DFT results

When gaseous TeH(NEt2)⁻ (doublet, in loosely held pieces, anion of: (diethylamido)hydridotellurium) is calculated with ωB97X-D3(BJ), the ZPVE is 3.834 eV. When gaseous BMe2Ph (name: dimethyl(phenyl)borane) is calculated with ωB97X-D3(BJ), the ZPVE is 4.615 eV. When gaseous MoO2(NH2)(iPr-amd)⁻ (doublet, anion of: amido(N,N'-diisopropylacetamidinato)dioxomolybdenum) is calculated with ωB97X-D3(BJ), the ZPVE is 7.497 eV. When gaseous Zr(OMe)4(NCMe)⁺ (doublet, cation of: (acetonitrile)tetramethoxozirconium) is calculated with ωB97X-D3(BJ), the ZPVE is 5.766 eV. When gaseous P(OH)(OiPr)2 (name: hydroxydiisopropoxyphosphine) is calculated with ωB97X-D3(BJ), the ZPVE is 5.834 eV. When gaseous Se(OiPr)2 (name: diisopropoxoselenium) is calculated with ωB97X-D3(BJ), the ZPVE is 5.399 eV. When gaseous WCl5(NiPr2)⁺ (doublet, cation of: pentachloro(diisopropylamido)tungsten) is calculated with ωB97X-D3(BJ) (remark: the ion is at best metastable), the ZPVE is 5.584 eV. When gaseous Fe(cod) (name: (1,5-cyclooctadiene)iron) is calculated with ωB97X-D3(BJ), the ZPVE is 4.932 eV. We ran ωB97X-D3(BJ) on gaseous SbCl3(NHMe2) (name: trichloro(dimethylamine)antimony) and found that its ZPVE is 2.694 eV. When gaseous S(OH)(OtBu)⁻ (doublet, rearranged, anion of: (tert-butoxo)(hydroxo)sulfur) is calculated with ωB97X-D3(BJ), the ZPVE is 3.803 eV. When gaseous Cu(nacnac)(SMe2)⁻ (doublet, in loosely held pieces, anion of: (dimethyl sulfide)(N,N'-dimethyl-2,4-pentanediiminato)copper) is calculated with ωB97X-D3(BJ) (remark: the ion is at best metastable), the ZPVE is 7.369 eV. We ran ωB97X-D3(BJ) on gaseous YCl2(NiPr2)⁻ (doublet, rearranged, anion of: dichloro(diisopropylamido)yttrium) and found that its ZPVE is 5.339 eV.